Simulation summary

[DFT (r2SCAN)] Ti2C (P42/mnm): average volume per atom = 13.1 Å3/atom
[DFT (LDA)] CaAsN (P21/m): average volume per atom = 17.5 Å3/atom